First-principles data

Compound & System & Functional & Remark & ΔE for moving the solute from its most stable bulk Ru site to the segregation site (negative = downhill) [eV] \\
\hline
C diffusion along the coincidence interface of Ru(0001) with Ta-terminated WC-type TaN(0001) & 16:13 surface unit cells, twist angle 13.9°, in-plane strain in TaN of 2.2% and 2.2% & RPBE & the same calculation in r2SCAN missed its lab check; an idealized interface; metastable, as the host can rebuild around the defect & -2.11 \\
Cu diffusion along the Σ7 (0001) twist grain boundary in hcp Ru & - & PBEsol & the same calculation in r2SCAN missed its lab check & -0.58 \\
Co diffusion along the coincidence interface of Ru(0001) with β-Si3N4(0001) & matched at 25:3 surface cells, rotated by 30°, Si3N4 strained by 2.6% and 2.6% & PBEsol & the same calculation in r2SCAN missed its lab check; an idealized interface & -0.81 \\
Mn diffusion along the Ru(0001)/Ti-terminated TiN(111) coincidence interface & 16:13 surface unit cells, twist angle 13.9°, in-plane strain in TiN of 0.3% and 0.3% & r2SCAN & this method missed its lab check; an idealized interface & -0.13 \\
P diffusion along the coincidence interface of Ru(0001) with Si-terminated 3C-SiC(111) & matched at 4:3 surface cells, rotated by 30°, SiC strained by 1.4% and 1.4% & PBEsol & the same calculation in r2SCAN missed its lab check; an idealized interface & -0.74 \\